DFT results

formula & space group & case & functional & remark & result \\
\hline
a-Al₂O₃ with a surface OH coverage of 7.2 per nm² & - & MoCl5 adsorbed on a full inhibitor layer of bis(dimethylamino)dimethylsilane (bound by SiMe2(NMe2)2 + H* → SiC4H12N* + C2H7N; 1.8 per nm²), less one molecule per cell,, at a gas pressure of 10 Pa, in a 1.11 nm² simulation cell & transition-state theory on rev-vdW-DF2//r²SCAN+rVV10 & not checked against measurements; one patch of a glass that a learned potential made; the slab has a lower form; with estimated vibrations & log₁₀ of the equilibrium fractional surface coverage of the undissociated molecule at 400 °C, reactions excluded -2.6 \\
Si-centred dangling bond with mixed Si₂O back-bonding near SiO₂ on Si-strained Si₀.₇₅Ge₀.₂₅(001) & - & 0.7 Å into the Si0.75Ge0.25 from interface 2, total charge 0, reaction: Si-H + HF → Si-F + H2 & r²SCAN+rVV10 & one path at one site in one model; an end point may not be fully relaxed; the products have a lower arrangement; not checked against measurements & activation energy of the reverse reaction 1.47 eV; energy of the final state relative to the initial state -0.24 eV \\
OH-terminated m-HfO₂(1̄11) (terminal OH: 2.3 nm⁻², bridging OH: 2.3 nm⁻²) & - & Hf atom (in C3H9HfNO; bonded to N and O, and to 3 O of the surface) of the adsorbed product of the step (O)2Hf(NEtMe)2* + H2O → (O)2Hf(NEtMe)(OH)* + HNEtMe (earlier: Hf(NEtMe)4 binds at O-H and loses NEtMe as HNEtMe, then the grafted group loses NEtMe as HNEtMe to another O-H), 0.76 nm⁻² coverage & HSE06 ΔSCF on r²SCAN+rVV10 geometries & its lab check passed, but had no case like this; its calibration, in a metal, may not carry over; the product may have lower forms; less sure for a transition metal in a compound & BE(Hf 4f7/2) relative to E_vac of the surface prior to adsorption (single-line experimental calibration) 20.80 eV \\
gaseous GePhCl3 & - & - & PBE0-D3(BJ) & - & Ge-C bond distance, center to ligand 1.915 Å; Ge-Cl bond distance, center to ligand 2.135 Å; IAO charge on the central Ge 1.03 e; Bader charge of the central Ge atom 1.87 e \\
Mo–Tl pair (neutral atoms, isolated) & - & lowest potential curve found, separated-atom asymptote set to zero & scalar-relativistic r²SCAN & not checked against measurements & interaction potential at an internuclear distance of 0.9 Å 451.9 eV; interaction potential at an internuclear distance of 1 Å 283.8 eV \\
Co substituting for Sc at the Σ3 (112)[1-10] symmetric tilt grain boundary in L12 Al3Sc & - & substituting on the most compressed Sc site, one solute atom per 1.64 nm² & r²SCAN & not checked against measurements & segregation energy relative to a substitutional site in bulk Al₃Sc (negative = favorable segregation) -1.28 eV \\
amorphous In-Ga-Zn oxide (In:Ga:Zn = 5:1:6) & - & metal atom (of those within 4 Å) whose 1s level changes most at interstitial H (charge +1) & LAK ΔSCF on r²SCAN geometries & not checked against measurements; a learned potential made the glass; some sites include a lasting rearrangement of the glass & 1-standard-deviation spread of the In 3d XPS chemical shift over the 8 sites at which that atom is indium 0.33 eV; 1-standard-deviation spread of the Zn 2p XPS chemical shift over the 8 sites at which that atom is zinc 0.35 eV \\
an isolated pair of neutral H and Au atoms & - & lowest electronic state found, relative to the separate atoms & scalar-relativistic r²SCAN & not checked against measurements & interaction potential at an internuclear distance of 1.3 Å -2.600 eV \\
F⁻ attack on a B(OH)₂-OB(OH)₂ cluster representing B₂O₃ with B–O bond rupture in aqueous medium & - & 3 added explicit waters, c(etchant) = 1 mol/L, along the associative path & B3LYP-D4/C-PCM & this method missed its lab check & ΔG at 25 °C from the lower to the upper of the two points defining the ωB97M-V barrier 74.4 kJ/mol \\
non-crystalline InGaZnO₄ & - & Ga atom (bonded to 4 O; 2.81 Å from the defect) at an O vacancy holding one H (charge -1; as H on metal; the missing O was bonded to 2 In, 1 Ga and 1 Zn; nearest metals In at 1.6 Å, In at 2.0 Å, Zn at 2.2 Å, Ga at 3.3 Å and Ga at 3.4 Å) & HSE06 on r²SCAN geometries & such values missed their lab check; a learned potential made the glass; metals trap two of the electrons, and in HSE06 such forms are almost never as stable as charge +1 & ⁷¹Ga NMR quadrupolar coupling parameter C_Q 25.0 MHz \\
amorphous indium gallium zinc oxide with an atomic ratio of In:Ga:Zn = 1:3:2 & - & Zn atom (bonded to 5 O; 3.53 Å from the defect) at an O vacancy (charge 0; the missing O was bonded to 2 Ga and 1 Zn; nearest metals Ga at 1.5 Å, Ga at 1.8 Å, Zn at 2.7 Å, Ga at 3.4 Å and Zn at 3.5 Å) & r²SCAN & not checked against measurements; a learned potential made the glass; with the core hole its sign may differ & Zn 1s binding energy shift without final-state effects, relative to the Zn average in the defect-free film -0.09 eV; initial-state Zn 1s core-level binding energy shift relative to the same atom in the defect-free structure 0.07 eV \\
bond-cleaving attack of water, assisted by H₃PO₄, on the Si–N bond of the SiON cluster model Si(OSiH₃)₂(NH₂)-NHSiH₃ in the aqueous phase & - & 3 added explicit waters, c(etchant) = 1 mol/L, along the associative path & LC-ωPBE-D3(BJ)/SMD//B3LYP-D4 & this method missed its lab check & Gibbs free energy of the reactant complex relative to the separated reactants at 25 °C 1.0 kJ/mol; Gibbs free energy change at 25 °C from the separated reactants to transition state 1 (Si-O bond-forming step) 13.9 kJ/mol; free-energy difference at 25 °C (first intermediate, an adduct, minus separated reactants) -30.0 kJ/mol; ΔG‡(TS2, H transfer) measured from the separated reactants at 25 °C 8.5 kJ/mol; Gibbs free energy of the second intermediate (adduct) relative to the separated reactants at 25 °C -25.8 kJ/mol; Gibbs energy of the third activated complex (Si-O bond forming) minus the summed Gibbs energies of the individual reactants at 25 °C 2.1 kJ/mol \\
first intermediate in the aqueous cleavage of the Si-N bond of Si(NH2)3-NHSiH3 (a cluster model of silicon nitride) by water (helped by H2PO4⁻) & - & 3 further explicit waters, etchant at 1 mol/L, associative path; at this point: adduct & ωB97M-V/SMD//B3LYP-D4 & - & Wiberg bond order (WBO) of the silicon–nitrogen bond to the leaving group 0.75; IAO partial charge of the central Si 1.71 e; partial charge on the leaving nitrogen from intrinsic atomic orbital analysis -1.19 e; new-bond Si–O Wiberg index 0.44 \\
polar orthorhombic (Pca21) Hf0.5Zr0.5O2 & - & (111) film at +2% biaxial strain, one quasi-random Hf16Zr16O64 cell & LDA & not checked against measurements & a 5.243 Å; unit-cell parameter b 5.038 Å; c-axis length 5.046 Å \\
β-Ga₂O₃ & C2/m & lanthanum replacing gallium (La_Ga), octahedral Ga site, neutral charge state, defect concentration 1 × 10²⁰ cm⁻³ & HSE06 (partly with r²SCAN force constants) + T-matrix and Boltzmann transport & the same calculation in r2SCAN missed its lab check & average mass-only phonon-defect scattering rate at 1.5 THz 0.54 ns⁻¹; average mass-only phonon-defect scattering rate at 2 THz 2.6 ns⁻¹; average mass-only phonon-defect scattering rate at 3 THz 32 ns⁻¹; average mass-only phonon-defect scattering rate at 4 THz 42 ns⁻¹; average mass-only phonon-defect scattering rate at 6 THz 20 ns⁻¹ \\
Cu vacancy on the Al/Cu-terminated (001) surface of C2/m CuAl & - & ideal surface cut, minimum-energy termination, setting with β = 125° & RPBE & the same calculation in r2SCAN missed its lab check on pure metals' adatoms; a lower path may exist & hopping barrier across [01̄0] 1.48 eV; diffusion activation energy normal to [01̄0], including the defect formation energy, for the stoichiometric crystal at 300 °C 1.70 eV \\
wurtzite AlN with Zn on 8.33% of the cation sites and Zr on 8.33% of the cation sites & - & (0001) film at -1% biaxial strain, one quasi-random Al40Zn4Zr4N48 cell & r²SCAN+rVV10 & not checked against measurements & a 3.133 Å; c-axis length 5.048 Å \\
gaseous Cr(acac)3⁺ & - & triplet, cation of: tris(acetylacetonato)chromium & ωB97X-D3(BJ) & a ground state's spin is unsure & stockholder (Hirshfeld) charge on Cr 0.61 e; least positive Hirshfeld charge on one acetylacetonato ligand -0.08 e; most positive Hirshfeld charge on one acetylacetonato ligand 0.53 e; Hirshfeld atomic spin population of chromium 2.72; lowest Hirshfeld spin population on one acetylacetonato ligand -0.90; highest Hirshfeld spin population on one acetylacetonato ligand 0.10 \\
perovskite SrHfO3 with 1 Sr vacancy and 1 O vacancy in 8 formula units & - & lowest arrangement found, stress-free, space group Pm, pseudocubic axes a ≤ b ≤ c & r²SCAN+rVV10 & not checked against measurements & lattice constant a 4.070 Å; b lattice parameter 4.075 Å; cell length c 4.089 Å; volume per f.u. 67.81 Å³; mean octahedron–anion–octahedron bond angle 159.9 deg; largest cell-angle deviation Δθ_max from 90° 0.4 deg \\
3R-MoS2 & R3m & La on Mo's site & HSE06 & a lower state may be missing; not checked against measurements & upper limit of the stable charge-state range 0.00 e \\
AlN(101̄0) (clean surface) & - & C atom (bonded to H and 2 C) of intact adsorbed acetylacetone (enol), 1.08 nm⁻² coverage & PBEsol ΔSCF on r²SCAN+rVV10 geometries & not checked against measurements; at best metastable, as a reacted form is lower & chemical shift ΔEb of the C 1s photoelectron line, taking C attached to H and 2 other C in gaseous acetylacetone as zero -1.25 eV \\
Ca-alloyed RP Sr₂TiO₄ (2 Sr → Ca per 4 f.u.) & - & lowest arrangement found, stress-free, space group Cmm2, the ideal Ruddlesden-Popper cell's axes a ≤ b & LDA & the same calculation in r2SCAN+rVV10 missed its lab check; its symmetry isn't settled & soft-mode frequency along the a axis 134 1/cm; polar soft-mode frequency ωSM along b 24 1/cm; soft-mode frequency along the c axis 236 1/cm; relative weight of the soft mode in the phonon part of the permittivity (E ∥ a) 0.10; Δε_soft/ε_ion along b 0.38; fractional soft-mode contribution to ε_ion along c 0.14 \\
reaction Hhfac* → hfac* + H* on Al-terminated θ-CuAl2(001) & - & Hhfac: hexafluoroacetylacetone (enol), hfac: hexafluoroacetylacetonate & harmonic transition-state theory on RPBE//rev-vdW-DF2 & the surface itself rearranges & base-10 logarithm of the per-site reverse rate constant in s⁻¹ at 300 °C and unit coverages 2.2 \\
a single Co adatom on one layer of pseudomorphic Ag on Ru(0001) & - & - & PBEsol & not checked against measurements; the added element's arrangement is assumed & surface migration energy by the hopping mechanism, easiest direction 0.069 eV \\